Calculated properties

lone Mg ad-atom on Ru(0001) by RPBE (remark: the same calculation in r2SCAN+rVV10 missed its lab check on metal adatoms) → adsorption energy relative to the free atom (negative = bound) -1.978 eV
amorphous SiO2 with 4.1 OH/nm², reaction O-H* + Ir(acac)3 → O-Ir(acac)2* + Hacac (Ir(acac)3 = tris(acetylacetonato)iridium) at a full inhibitor layer of (dimethylamino)trimethylsilane (bound by SiMe3(NMe2) + H* → SiC3H9* + C2H7N; 2.8 per nm²), 1.45 nm² cell by optB88-vdW//r²SCAN+rVV10 (remark: not checked against measurements; crowded by its periodic images; from a constrained structure, not a true saddle; one patch of a glass that a learned potential made; the slab has a lower form) → ΔE‡ (from the adsorbed state) 4.78 eV
(10-10)-oriented GaN with an otherwise clean surface and +3.0% in-plane biaxial strain, reaction CH3* + H* → CH4(g) (recombinative desorption) at two bonded surface atoms (Ga-CH3 and N-H), 1.40 nm² cell by rev-vdW-DF2//r²SCAN+rVV10 (remark: not checked against measurements) → ΔE_rxn (separated products) 1.44 eV, reaction energy to the adsorbed products, before desorption 1.25 eV, ΔE_des of the gaseous product 0.18 eV
amorphous HfO2 with 6.7 OH groups/nm², N atom (bonded to N and C, and to Hf of the surface) of intact adsorbed benzotriazole, coverage 0.84 per nm² by r²SCAN ΔSCF on r²SCAN+rVV10 geometries (remark: not checked against measurements; one small patch, and a learned potential made the glass) → core-level N 1s binding-energy shift (relative to N bonded to N and C in gaseous benzotriazole) -0.53 eV, initial-state part of the N 1s shift (relative to N bonded to N and C in gaseous benzotriazole) 0.90 eV, final-state (screening) part of the N 1s shift (relative to N bonded to N and C in gaseous benzotriazole) -1.43 eV
amorphous 10:1:1 indium-gallium-zinc oxide, In atom (bonded to 6 O; 3.44 Å from the defect) at interstitial H (charge -1; as a hydroxyl; nearest metals In at 2.6 Å, Ga at 2.7 Å, In at 2.7 Å, In at 3.1 Å and Zn at 3.2 Å) by r²SCAN (remark: such values missed their lab check, which had only other elements; a learned potential made the glass; metals trap two of the electrons, and in HSE06 such forms are almost never as stable as charge +1; includes a lasting rearrangement of the glass) → ¹¹⁵In nuclear quadrupole coupling constant (C_Q) 160 MHz, asymmetry η_Q of the quadrupole coupling tensor 0.82
a-InGaZnO4 cooled at a rate of 270 × 10¹² K/s, Ga atom (bonded to 4 O; 3.55 Å from the defect) at an O vacancy (charge 0; the missing O was bonded to 2 In and 2 Zn; nearest metals Zn at 1.5 Å, Zn at 1.9 Å, In at 1.9 Å, In at 2.4 Å and Ga at 3.5 Å) by HSE06 on r²SCAN geometries (remark: such values missed their lab check; a learned potential made the glass) → ⁷¹Ga quadrupole coupling C_Q (eQV_zz/h) 9.2 MHz
the reaction NH3* + Cl* → NH2* + HCl* on Si-terminated CoSi2(111) by optB88-vdW//rev-vdW-DF2 (remark: the same calculation in rev-vdW-DF2 missed its lab check; a lower minimum lies just before the saddle) → transition-state energy relative to the separately adsorbed reactants 1.01 eV
(OH + H)/Si(100)-(2×1) (one pair per dimer, all OH on one side of the row), C atom (in C6H10; bonded to 2 H and 2 C; one of 2 alike) of reacted 3-hexyne (inserted into a surface Si-Si bond), coverage 0.85 per nm² by PBEsol ΔSCF on r²SCAN+rVV10 geometries (remark: other products may be lower) → C 1s core ionization energy (relative to the vacuum level of the surface with no adsorbate, calibrated using one experimental peak) 289.35 eV